Crystal	Space group	Method	Result
KTiS2	P63/mmc	DFT-r2SCAN	energy of formation -1.59 eV/atom
LiNiZn2	Fm-3m	DFT-r2SCAN	density 6.70 g/cm³; energy above competing phases 2 meV/atom; cohesive energy 2.52 eV/atom; states at Fermi level 0.37 per eV per atom
ThAsBr	Pnma	DFT-r2SCAN	energy of formation -1.60 eV/atom
CaPb2F6	P-62m	DFT-r2SCAN	volume 14.2 Å³/atom